When a surface O atom (bonded to Ga and 2 Zn; 2.8 Å below the adsorbate-free surface's top heavy atom) beside intact adsorbed pyridine on amorphous InGaZnO4 surface at a coverage of 6.9 OH per nm² (coverage 0.86 per nm²) is calculated with r²SCAN+rVV10 (remark: one small patch, and a learned potential made the glass; the surface is metastable, as it has a lower form; a bond of the surface opens), the bond distance R(O–Ga) is 1.79 Å, the minimum bond distance r_min(O–Zn) is 1.90 Å and the longest O-Zn bond distance is 1.92 Å.